{"formula": "ordered Ga0.5Sc0.5N", "sg": "P3m1", "xc": "HSE", "calculated bandgap energy [eV]": 3.28}
{"formula": "Ga4AlP5", "sg": "R3m", "xc": "vdW-DF-C09", "calculated bandgap energy [eV]": 1.53}
{"formula": "FeMoB", "sg": "P-62m", "xc": "revPBE", "calculated bandgap energy [eV]": 0.00}
{"formula": "AuC12", "case": "ultrathin sheet", "xc": "GGA-PBEsol", "calculated bandgap energy [eV]": 0.00}